Crystal, System, Theory, Remark, Result
wurtzite Ga0.75Sc0.25N with Y on 12.5% of the cation sites, "stress-free, one quasi-random Ga30Sc12Y6N48 cell", GGA-PBEsol, not checked against measurements, piezoelectrically stiffened longitudinal sound velocity along the c axis 6.51 km/s
an isolated pair of neutral Sb and Au atoms, "lowest electronic state found, classical scattering by the repulsive part of the potential, by centre-of-mass energy", scalar-relativistic r2SCAN, not checked against measurements, transport cross-section σ_tr at E = 100 eV 5.76 Å²; transport cross-section σ_tr at E = 300 eV 3.85 Å²; transport cross-section σ_tr at E = 1000 eV 2.22 Å²; transport cross-section σ_tr at E = 3000 eV 1.25 Å²